DFT results

Within PET-OMat-S (machine-learned potential), As1 Ga3 P2 (Cc) is found to have a V/N of 21.8 Å³ per atom.